r²SCAN gives an O atom (bonded to 3 In and 1 Ga; 3.65 Å from the defect) at an O vacancy (charge 0; the missing O was bonded to 3 In and 1 Ga; nearest metals In at 1.5 Å, Ga at 1.8 Å, In at 2.6 Å, In at 2.7 Å and Ga at 3.2 Å) in low-density a-InGaZnO<sub>4</sub> model with ρ = 5.53 g·cm⁻³ (remark: not checked against measurements; a learned potential made the glass; includes a lasting rearrangement of the glass; with the core hole its sign may differ) an initial-state O 1s binding-energy shift (relative to its element's mean in the defect-free film) of -0.08 eV and an initial-state O 1s binding-energy shift (relative to the same atom without the defect) of 0.01 eV.